Task: estimate the r2SCAN+rVV10 result for the band of the Si-C stretch of CH3 bonded to Si (mixed with the wag of SiH2 bonded to C and Si; one mode per cell) at the reacting site before the step SiH2CH3* → SiH* + CH4(g) (at two bonded surface atoms (Si-SiH2CH3 and Si-H)) on otherwise hydrogen-terminated Si(110) surface (computational cell 1.3 nm² in area).
Answer: band position (harmonic approximation) 701 cm⁻¹ and harmonic freq. (deuterated, H → D) 630 cm⁻¹